Computed values

Formula & Symmetry & Case & Method & Remark & Result \\
\hline
cubic RbNiF$_{3}$ & Pm$\bar{3}$m & - & r²SCANh & - & computed width of the largest electronic gap close to E$_{F}$ 5.213 eV; computed energy gap between occupied and unoccupied states 5.213 eV; highest spin moment of any atom 1.774 μ_B \\
TaNb$_{2}$Si$_{6}$ & C222 & (001)-oriented surface, 6.6 Å film & MS-B86bl & - & vacuum work function 3.95 eV \\
Zr3V2Ag & P4/mmm & - & DFT-PBEsol & - & unit cell dimension a 3.218 angstrom; length of lattice vector c 10.52 angstrom; mass per unit volume 7.371 g cm⁻³; mean nearest-neighbour distance 2.842 angstrom; average distance from V to its 12 nearest neighbors 2.948 angstrom \\
CsRbAgP & Ama2 & - & DFT-HSE06 & - & mass per unit volume 4.375 g cm⁻³; mean nearest-neighbour distance 3.027 angstrom; unit cell dimension a 6.327 angstrom; b-axis length 8.014 angstrom; length of lattice vector c 10.70 angstrom; average distance from Ag to its 2 nearest neighbors 2.454 angstrom \\
HMnCl$_{3}$ & P$\bar{1}$ & - & rVV10 & not the ground state & minimum optical phonon frequency ω$_{min}$ at the Γ point (imaginary modes negative) 52.08 cm^-1 \\
Hf$_{4}$S$_{4}$SeTe$_{3}$ & P3m1 & Nb at the Hf position (NbHf) (next to 3 S and 3 Se), 1 in 12 & PET-MAD-S 1.6 (machine-learned potential) & doubtful: it includes the strain energy of another functional's geometry & substitution energy E$_{sub}$ 2.40 eV \\
CaZn$_{3}$RuO$_{6}$ & R$\bar{3}$c & - & DFT-r2SCAN & - & formation energy from the elements -1.54 eV atom⁻¹ \\
Sr$_{2}$AuCu & P2$_{1}$/m & (100)-oriented surface, 11.5 Å film & DFT (LDA) & doubtful: it includes the strain energy of another functional's geometry & E$_{surf}$ 0.63 J/m2 \\
spinel ZnGa$_{2}$O$_{4}$ & Fd$\bar{3}$m & As at the Ga position (AsGa), 1 in 8 & DFT-HSE06 & - & computed width of the largest electronic gap close to E$_{F}$ 2.144 eV; computed energy gap between occupied and unoccupied states 2.144 eV \\
La$_{8}$As$_{3}$Se$_{5}$ & R$\bar{3}$m & - & DFT (LDA) & - & electronic DOS in a window of about ±0.4 eV centered on the Fermi energy 0.423 states/eV per atom \\
Mo2W2ReS9Te & Cm & - & r²SCAN+D3(BJ) & - & mass per unit volume 6.815 g cm⁻³; mean nearest-neighbour distance 2.412 angstrom; unit cell dimension a 18.06 angstrom; b-axis length 3.234 angstrom; length of lattice vector c 9.727 angstrom; interaxial angle β in the conventional cell 94.52 deg \\
InGa$_{4}$PAs$_{4}$ & Imm2 & - & DFT-PBEsol & - & isotropic aggregate V$_{P}$ 4.846 km/s; polycrystalline transverse sound velocity 2.772 km/s; Debye characteristic temperature from elastic data 321.6 K \\
SrCa3Zn & Cm & (010) surface, 8.2 Å film & AM05 & doubtful: it includes the strain energy of another functional's geometry & E$_{surf}$ 0.77 J/m2 \\
Rb$_{3}$KCu$_{2}$P$_{2}$ & Pm & - & DFT-r2SCAN & - & computed width of the largest electronic gap close to E$_{F}$ 1.323 eV; computed energy gap between occupied and unoccupied states 1.323 eV \\
Ti3Nb3C2N4 & Pm & neutral N vacancy (next to 5 Nb and 1 Ti), 24-atom cell, from the pure elements & DFT-PBEsol & - & formation energy E$_{f}$ 2.13 eV \\
Mg2Cd4SeS4Te & Cm & - & DFT-HSE06 & - & mean atomic volume 26.7 A^3/atom \\
Ca$_{6}$NiAs$_{2}$ & P$\bar{6}$2m & (10$\bar{1}$0)-oriented surface, 6.8 Å film & DFT-PBEsol & - & electronic DOS in a window of about ±0.2 eV centered on the Fermi energy 0.657 states/eV per atom \\
HfS2 & - & Cl substituting for S in a sheet, 1 in 24 & DFT-r2SCAN & doubtful & vacuum work function 4.90 eV \\
Ba2In2O5 & Pmm2 & neutral O vacancy (site 2 of 4), 36-atom cell, from the pure elements & r²SCAN+rVV10 & doubtful: it includes the strain energy of another functional's geometry & formation energy E$_{f}$ 3.79 eV \\
φ-AgIn$_{2}$ & I4/mcm & (100)-oriented surface, 13.6 Å film & vdW-DF-cx & - & electronic DOS in a window of about ±0.2 eV centered on the Fermi energy 0.445 states/eV per atom \\
RhPoBr & - & sheet & DFT (LDA) & - & electron affinity (EA) 4.26 eV \\
Ir$_{2}$PdGa$_{3}$ & P4/mmm & (110)-oriented surface, 10.3 Å film & WC & doubtful: it includes the strain energy of another functional's geometry & E$_{surf}$ 1.56 J/m2 \\
Pd$_{3}$Ge & Pnma & (010)-oriented surface, 11.6 Å film & HISS & - & electronic DOS in a window of about ±0.2 eV centered on the Fermi energy 0.327 states/eV per atom \\
KCaSbI$_{6}$ & P312 & - & DFT-HSE06 & - & computed bandgap 3.25 eV \\